Formula & Space group & Theory & Total (electronic + ionic) dielectric constant \\
\hline
MgRb₂CsI₅ & Immm, No. 71 & r2SCAN+D3(BJ)-ATM & 7 \\